Calculated properties

Formula & Symmetry & System & Method & Calculated band gap E_g [eV] \\
\hline
Zn2OTe & Pna21 & - & r²SCAN+rVV10 & 1.05 \\
Sc3MgPtP5 & Cm & - & r²SCAN+rVV10 & 0.00 \\
Cu2GaAl3P2Se4 & C2 & - & HSE06 & 1.88 \\
BiSb2Se5 & P6_3/mmc & - & r²SCAN+rVV10 & 0.00 \\
GeW2S6 & C2 & - & r²SCAN+rVV10 & 1.32 \\
Ba2GeTe2Se2 & Pnma & - & HSE06 & 1.82 \\
In4SbAs3 & P-43m & - & r²SCAN+rVV10 & 0.00 \\
Au2OsO6 & P-1 & spin-unpolarized & r2SCAN & 0.24 \\